Compound  Symmetry  Theory  Effective mass of electrons [m_0]
AgGaGeO4  I-4  r2SCAN  0.33
K$_2$Al$_2$Po$_3$Te  Fmm2  MS1  0.34